Computed values

formula & symmetry & system & theory & remark & result \\
\hline
rhombohedral Fe$_2$Mn$_2$Ni$_3$ & R3m & Re$_\text{Mn}$ center (next to 6 Mn and 6 Ni), 12.5% Re-doped & GGA-PBEsol & doubtful & density of states within about 0.4 eV of the Fermi energy 1.389 states/eV per atom; spin polarization near the Fermi level -3.82 %; net μ$_{spin}$ per cell 16.56 μ_B; highest spin magnetic moment among all atomic sites 2.104 μ_B \\
TaNiSi & R-3m & (11-20) surface, 7.7 Å film & MS-B86bl & - & WF 4.3 eV \\
Ni4Au2Si7 & C2/m & (001) surface, 14.9 Å film & r²SCAN & - & WF 4.9 eV \\
Sr2Te5Se & Cmm2 & - & AM05 & - & orientationally averaged effective hole mass (harmonic average) 0.589 mₑ; E$_{mix}$ (ref. SrTe$_3$ and SrSe$_3$, both P$\bar{4}$21m) 41.17 meV per atom \\
rhombohedral N$_7$Ti$_2$Zr$_5$ & R$\bar{3}$m & W$_\text{Ti}$ center, 16.7% W-doped & GGA-PBEsol & - & density of states within about 0.4 eV of the Fermi energy 0.358 states/eV per atom \\
monoclinic AgLa$_3$O$_6$ & P2/m & (110) facet, thickness t = 12.7 Å & r²SCAN+D3(BJ)-ATM & - & conduction band minimum below the vacuum level 4.2 eV \\
tetragonal AlV$_3$ & P4/mmm & - & GGA-PBEsol & - & density of states within about 0.4 eV of the Fermi energy 0.864 states/eV per atom \\
orthorhombic CGe$_5$Si$_4$ & Imm2 & neutral Si$_\text{Ge}$ center (site 2 of 5), cell size N$_{atoms}$ = 50 & HSE & doubtful: the average over energy may be far from the value at the Fermi level itself, and can even change the other way & density of states within about 0.4 eV of the Fermi energy 0.021 states/eV per atom \\